A (010)-oriented surface of AgSbSe [Pnma] (4.3 Å thin film) was studied in DFT (LDA) (remark: doubtful: it includes the strain energy of another functional's geometry), where its E_surf equals 0.45 J/m2. The (100) surface of Li2BaAs2 [I4/mmm] (6.7 Å film) was studied in PET-MAD-S 1.6 (machine-learned potential), where its E_surf equals 0.96 J/m2. Within optB88-vdW, the (100) surface of CdS [P42/mnm] (10.6 Å film) (remark: doubtful: it includes the strain energy of another functional's geometry) is found to have an E_surf of 0.39 J/m2. Within DFT-PBEsol, the (100) surface of Mg2SnSiAs4 [I-4] (6.0 Å film) is found to have an E_surf of 0.59 J/m2. Within DFT-HSE06, a (100)-oriented surface of AuAsTe [C2/m] (5.9 Å thin film) (remark: doubtful: it includes the strain energy of another functional's geometry) is found to have an E_surf of 0.22 J/m2. Within DFT (LDA), a (110)-oriented surface of AuAlS2 [P2/c] (12.6 Å thin film) (remark: doubtful: it includes the strain energy of another functional's geometry) is found to have an E_surf of 0.94 J/m2. Within DFT-PBEsol, a (110)-oriented surface of Mg2NiCu [Fm-3m] (4.3 Å thin film) is found to have an E_surf of 1.08 J/m2. The (010) surface of MgF2 [Pbcn] (5.6 Å film) was studied in DFT-r2SCAN, where its E_surf equals 0.89 J/m2. Within DFT (LDA), a (010)-oriented surface of Pb5CdS6 [C2/m] (18.5 Å thin film) (remark: doubtful: it includes the strain energy of another functional's geometry) is found to have an E_surf of 0.56 J/m2. A (100)-oriented surface of RbO2F2 [C2/m] (10.0 Å thin film) was studied in HSEsol (remark: doubtful: it includes the strain energy of another functional's geometry), where its E_surf equals 0.05 J/m2. Within DFT-PBEsol, a (100)-oriented surface of ZrTiAs [I4/mmm] (5.6 Å thin film) is found to have an E_surf of 2.11 J/m2. Within DFT-PBEsol, the (11-20) surface of Ba2AgSi [R3m] (4.6 Å film) is found to have an E_surf of 0.56 J/m2. Within DFT-r2SCAN, a (110)-oriented surface of NiAu4Cu5 [P4/mmm] (8.2 Å thin film) is found to have an E_surf of 1.42 J/m2. Within SOGGA, a (11-20)-oriented surface of In3Ga2As2Sb3 [R3m] (4.4 Å thin film) (remark: doubtful: it includes the strain energy of another functional's geometry) is found to have an E_surf of 0.43 J/m2. A (100)-oriented surface of Ti2Ni2CuAl5 [P4/mbm] (8.7 Å thin film) was studied in DFT-HSE06 (remark: doubtful: it includes the strain energy of another functional's geometry), where its E_surf equals 2.04 J/m2. Within rigid-ion Morse (force field), a (100)-oriented surface of MgZn5O6 [C2/m] (19.1 Å thin film) is found to have an E_surf of 1.02 J/m2. A (11-20)-oriented surface of Ti2PdN [P6_3/mmc] (7.4 Å thin film) was studied in DFT-HSE06 (remark: doubtful: it includes the strain energy of another functional's geometry), where its E_surf equals 2.16 J/m2. Within HSEsol+SOC, a (110)-oriented surface of WRuGe2 [Fm-3m] (4.3 Å thin film) (remark: doubtful: it includes the strain energy of another functional's geometry) is found to have an E_surf of 1.20 J/m2. Within DFT-PBEsol, a (110)-oriented surface of TiSnS4 [Imma] (10.0 Å thin film) is found to have an E_surf of 0.33 J/m2. Within DFT (LDA), a (100)-oriented surface of MgNiSi [P4/nmm] (3.8 Å thin film) (remark: doubtful: it includes the strain energy of another functional's geometry) is found to have an E_surf of 1.45 J/m2. A (0001)-oriented surface of Au3In3Sb [R-3] (11.2 Å thin film) was studied in MACE-MPA-0 (machine-learned potential), where its E_surf equals 0.35 J/m2. A (0001)-oriented surface of 1T-Li2NiO2 (4.9 Å thin film) was studied in rigid-ion Morse (force field), where its E_surf equals 0.70 J/m2. A (100)-oriented surface of Cu7Al3 [C2/m] (12.8 Å thin film) was studied in DFT-PBEsol, where its E_surf equals 1.79 J/m2. A (110)-oriented surface of RhNiCuZn [F-43m] (4.1 Å thin film) was studied in DFT (LDA) (remark: doubtful: it includes the strain energy of another functional's geometry), where its E_surf equals 2.03 J/m2.